Computed values

When ordered Sr$_{0.75}$Ca$_{0.25}$Cl$_{2}$ (Pm-3m) is calculated with TPSS, the computed band gap E$_{g}$ is 5.43 eV.
We ran hybrid DFT (HSE06) on Au2In2BiSb (R3m) and found that its computed band gap E$_{g}$ is 0.00 eV.
We ran GW (G0W0@r2SCAN) on strontium orthogermanate (P2$_{1}$/m) (at 4 GPa) and found that its computed band gap E$_{g}$ is 6.27 eV.
We ran hybrid DFT (HSE06) on SrAlGaS4 (I222) and found that its computed band gap E$_{g}$ is 4.47 eV.
When Pt$_{2}$CoAl$_{3}$ (P4/mmm) (+1.5% uniaxial strain along [110]) is calculated with hybrid DFT (HSE06), the computed band gap E$_{g}$ is 0.00 eV.
When ScY2AlN4 (R-3m) is calculated with SCAN, the computed band gap E$_{g}$ is 0.69 eV.
We ran SCAN on Rb$_{2}$Pt$_{3}$Te$_{4}$ (Fmmm) (on the lattice of Cs2Pt3Te4) and found that its computed band gap E$_{g}$ is 1.01 eV.
When Li$_{2}$B$_{2}$ZrO$_{6}$ (R-3m) is calculated with B3PW91, the computed band gap E$_{g}$ is 5.11 eV.
When GaBAsSb (I212121) is calculated with hybrid DFT (HSE06), the computed band gap E$_{g}$ is 0.91 eV.
We ran rVV10 on W2CrSe4Te2 (P3m1) (remark: not the ground state; doubtful) and found that its computed band gap E$_{g}$ is 0.62 eV.
When Sc$_{2}$SbS (R3m) is calculated with rSCAN, the computed band gap E$_{g}$ is 0.00 eV.
We ran hybrid DFT (HSE06) on Ni$_{2}$CuZn (C2/m) (on the lattice of Ir2CuZn) and found that its computed band gap E$_{g}$ is 0.00 eV.
We ran TPSS on AgAlS2 (P42/m) and found that its computed band gap E$_{g}$ is 3.27 eV. Experiment gives AgAlS2 (chalcopyrite, I-42d) a band gap of 3.13 eV.
We ran hybrid DFT (HSE06) on CuAuMnGeSe$_{4}$ (I-4) (remark: doubtful) and found that its computed band gap E$_{g}$ is 0.56 eV.
We ran r2SCAN0 on ordered SrSe$_{0.8}$Te$_{0.2}$ (Immm) (+2.4% uniaxial strain along [001]) and found that its computed band gap E$_{g}$ is 3.64 eV.
When Nb$_{6}$InSn (Pm-3) (-1% uniaxial strain along [001]) is calculated with hybrid DFT (HSE06), the computed band gap E$_{g}$ is 0.00 eV.